wurtzite gallium nitride, beryllium-calcium pair (BeGa–CaGa), charge -1, spin 1/2, about C1 symmetry, nucleus: Ga with 4 N at 1.94 to 1.96 Å, 3.25 Å from the atom with the most spin; r²SCAN on HSE06 geometries (remark: the isotropic part lacks core polarization; in a test radical the isotropic part was over 25% off the all-electron value); isotropic ⁶⁹Ga hyperfine coupling a: -16.1 MHz; axial ⁶⁹Ga hyperfine coupling b (A∥ = a + 2b): 0.75 MHz
zinc-blende gallium phosphide, oxygen-sulfur pair (OP–SP), charge +1, spin 1/2, about Cs symmetry, nucleus: Ga with 2 P at 2.37 Å and 1 S at 2.46 Å, with the most spin; HSE06 (remark: this charge is never the stable one; the isotropic part lacks core polarization); isotropic ⁶⁹Ga hyperfine coupling a: 2661 MHz; axial ⁶⁹Ga hyperfine coupling b (A∥ = a + 2b): 78.7 MHz
zinc-blende gallium arsenide [F$\bar{4}$3m], gallium-nitrogen pair (GaAs–NAs), charge -1, spin 1/2, about C1 symmetry, nucleus: Ga with 1 Ga at 2.45 Å and 3 As at 2.47 to 2.50 Å, 2.45 Å from the atom with the most spin; PBEsol on HSE06 geometries (remark: the isotropic part lacks core polarization); isotropic ⁶⁹Ga hyperfine coupling a: 193 MHz; axial ⁶⁹Ga hyperfine coupling b (A∥ = a + 2b): 14.7 MHz
β-gallium oxide [C2/m], calcium dopant on a gallium site (CaGa), charge 0, spin 1/2, on the Ga site with 6 O at a mean 2.00 Å, about C1 symmetry, nucleus: Ga with 4 O at 1.81 to 1.91 Å, 1.91 Å from the atom with the most spin; HSE06 (remark: the isotropic part lacks core polarization); isotropic ⁶⁹Ga hyperfine coupling a: -73.8 MHz; axial ⁶⁹Ga hyperfine coupling b (A∥ = a + 2b): 1.92 MHz
diamond-cubic Ge [Fd-3m], Ga on Ge's site next to N on Ge's site, at the measured lattice, charge -1, spin 1/2, about C3v symmetry, nucleus: Ga with 1 N at 2.14 Å and 3 Ge at 2.48 Å, part of the defect, 3.4 Å from the atom with the most spin; HSE06 (remark: the cell is far too small for this state; sensitive to the k-mesh; rough, as it's sensitive to the k-mesh; the isotropic part lacks core polarization); isotropic ⁶⁹Ga hyperfine coupling a: -17.4 MHz; axial ⁶⁹Ga hyperfine coupling b (A∥ = a + 2b): 6.03 MHz